Calculated properties

1. reaction AlH3(N(CH3)3)* → AlH3* + N(CH3)3* on Al/Ni-terminated NiAl(110) precovered with 3.2 PF3 per nm², 0.94 nm² cell: RPBE//rev-vdW-DF2 (remark: no saddle was found on the path) energy of the proposed path's top above the adsorbed reactant 0.48 eV, energy of the proposed path's top relative to the gas-phase reactant -0.21 eV
2. reaction Hf(HN(CH3)2)(N(CH3)2)2(NH2)* → Hf(N(CH3)2)2(NH2)* + HN(CH3)2* on Hf/N-terminated HfN(100): r²SCAN+rVV10//rev-vdW-DF2 (remark: the same calculation in rev-vdW-DF2 missed its lab check; the barrier may be far too high, as the top wasn't joined to the reactant; no saddle, as the path falls straight to the products) energy of the proposed path's top above the adsorbed reactant 0.83 eV
3. AlI3* dissociation to AlI2* and I* on the Al/Rh-terminated RhAl(110) surface at a preadsorbed PF3 coverage of 3.0 nm⁻², 1.01 nm² cell: r²SCAN+rVV10//rev-vdW-DF2 (remark: the same calculation in rev-vdW-DF2 missed its lab check on clean surfaces' barriers; a bond is so stretched that an adsorbate may be little more than its pieces; an adsorbed state may be short-lived; it may split as it lands; the layer rearranges into a higher form than its reference, and a lower one may exist; no saddle, as the path falls straight to the products) energy of the proposed path's top above the adsorbed reactant 0.19 eV